DFT results

AgZn2BO4 [I-42m] by r2SCAN => cell volume per atom 10 A^3/atom
TiZnBi [I4/mmm] by LDA => cell volume per atom 19 A^3/atom
NbFeNiIn [Imm2] by HSE06 => cell volume per atom 15 A^3/atom
MgAgIn [F-43m] by PET-OMAD-S (machine-learned potential) => cell volume per atom 23 A^3/atom